Calculated properties

When Al2GeS in I-42d (at 4 GPa) is calculated with PBEsol, the volume is 21 Å³ per atom. When SrRuS3 in Pnma is calculated with PBEsol, the density is 4.954 g/cm³, the mean distance to the nearest neighbour is 2.479 Å, the lattice constant a is 6.703 Å, the lattice constant b is 9.277 Å, the lattice constant c is 6.142 Å and the mean distance from the S site to its 2 nearest neighbours is 2.394 Å. We ran optB88-vdW on Ca2PdAu3Ga2 in P3m1 and found that its calculated band gap is 0.0 eV. When Sn2S3Se in P-1 is calculated with rev-vdW-DF2, the hole mass (harmonic mean over directions) is 1.625 m_e. When MgZrPd2 in I-4m2 is calculated with EAM (force field), the highest zone-centre vibration of the computed cell is 297.6 cm⁻¹. When AgInSnTe4 in I-4 is calculated with GW (G0W0 from r²SCAN), the calculated smallest direct gap is 1.466 eV. When Ge3Sn8C in P3m1 (-3% biaxial strain in the (0001) plane) is calculated with PET-OMat-S (machine-learned potential), the energy relative to the unstrained cell is 14.73 meV/atom and the mean in-plane stress, positive in tension is -2.640 GPa. We ran r2SCAN on CoNi5O8 in F-43m and found that its calculated band gap is 0.0 eV.